Simulation summary

a free-standing (011) film of 8 cation layers cut from polar orthorhombic (Pca21) HfO2, polar axis c, with 1 × (NH2⁻ added on the positive face and H⁺ added on the negative face) per 37 Å² cell / r2SCAN+rVV10 (remark: not checked against measurements) / average bond length in cation layer 7 from the positive polar surface 2.137 Å / average bond length in cation layer 8 from the positive polar surface 2.080 Å
freestanding (011)-oriented monoclinic Hf0.5Zr0.5O2 (P21/c) thin film with a thickness of 16 cation layers, layered order with Hf and Zr each on every other plane, no surface passivation / r2SCAN+rVV10 (remark: not checked against measurements) / bond length averaged over cation layer 7 counting inward from the surface with the higher vacuum level E_vac 2.134 Å / bond length averaged over cation layer 8 counting inward from the surface with the higher vacuum level E_vac 2.134 Å / bond length averaged over cation layer 9 counting inward from the surface with the higher vacuum level E_vac 2.134 Å / bond length averaged over cation layer 10 counting inward from the surface with the higher vacuum level E_vac 2.134 Å / bond length averaged over cation layer 11 counting inward from the surface with the higher vacuum level E_vac 2.134 Å / bond length averaged over cation layer 12 counting inward from the surface with the higher vacuum level E_vac 2.134 Å
isolated slab with 8 metal-atom layers built from bulk ferroelectric Pca21 ZrO2 in the (011) orientation, polarization axis c, +3% applied biaxial strain, adsorbate-free, faces identified by their as-cleaved polarity / r2SCAN+rVV10 (remark: not checked against measurements; the film left that phase as it relaxed, and what it became depends on the search) / average bond length in cation layer 7 from the positive polar surface 2.145 Å / average bond length in cation layer 8 from the positive polar surface 2.124 Å